Compound & System & Method & Remark & Smallest-magnitude principal value of the ¹⁴N hyperfine tensor [MHz] & Intermediate-magnitude principal value of the ¹⁴N hyperfine tensor [MHz] & A(¹⁴N) principal value (largest in magnitude) [MHz] & Core-polarization contribution to the ¹⁴N isotropic hyperfine coupling constant [MHz] \\
\hline
β-silicon nitride & pair made of Si-site B and a N vacancy (B_Si–V_N), charge -1, spin 1/2, on the N site with 3 Si at a mean 1.73 Å, about Cs symmetry, nucleus: N with 3 Si at 1.73 to 1.74 Å, 4.49 Å from the atom with the most spin, mean of 2 alike & HSE & this charge is never the stable one & 2.81 & 2.83 & 3.38 & -0.10 \\